{"compound": "V_O + 2 F near the a-HfO2/a-In3GaZn2O8 interface", "system": "in the amorphous In3GaZn2O8, 2.9 Å away from interface 1", "method": "hybrid DFT (HSE06)", "remark": "one site in one model; includes a wider rearrangement of the stack; a lower structure may be missing; not checked against measurements", "binding energy (positive if bound) relative to 2 separate atoms of interstitial F 5.4 Å into the amorphous In3GaZn2O8 (Fermi level at the VBM of amorphous In3GaZn2O8) [eV]": -2.40, "binding energy (positive if bound) relative to 2 separate atoms of interstitial F 5.4 Å into the amorphous In3GaZn2O8 (Fermi level at mid-gap of amorphous In3GaZn2O8) [eV]": 2.13, "binding energy (positive if bound) relative to 2 separate atoms of interstitial F 5.4 Å into the amorphous In3GaZn2O8 (Fermi level at the CBM of amorphous In3GaZn2O8) [eV]": 3.18}